First-principles data

[PBEsol] CsK2TlCl4 (space group P2/m), +1% biaxial strain in the (010) plane: strong optical absorption onset E_onset at 10 μm⁻¹ = 4.455 eV, spectral reflectance at 589 nm = 8.782 %, 589 nm refractive index = 1.842, Im(ñ) at 589 nm = 0.000, 193 nm refractive index = 1.614, Im(ñ) at 193 nm = 0.709
[TASK] Lu2S3 (space group R-3m): strong optical absorption onset E_onset at 10 μm⁻¹ = 4.132 eV, spectral reflectance at 589 nm = 15.08 %, 589 nm refractive index = 2.270, Im(ñ) at 589 nm = 0.000, 193 nm refractive index = 2.285, Im(ñ) at 193 nm = 1.471
[HSE06] InS (space group Pnnm), shear strain of +2.25% between the [010] and [100] directions: strong optical absorption onset E_onset at 10 μm⁻¹ = 2.623 eV, spectral reflectance at 589 nm = 26.27 %, 589 nm refractive index = 3.103, Im(ñ) at 589 nm = 0.000, 193 nm refractive index = 1.861, Im(ñ) at 193 nm = 2.028
[HSE06] TiZrO4 (space group C2/m), under uniaxial strain of -3% in the [001] direction: strong optical absorption onset E_onset at 10 μm⁻¹ = 5.002 eV, spectral reflectance at 589 nm = 12.94 %, 589 nm refractive index = 2.124, Im(ñ) at 589 nm = 0.000, 193 nm refractive index = 2.138, Im(ñ) at 193 nm = 1.234 [expt.: TiZrO4 (Pbcn): refractive index 2.2 (film, at 500 nm)]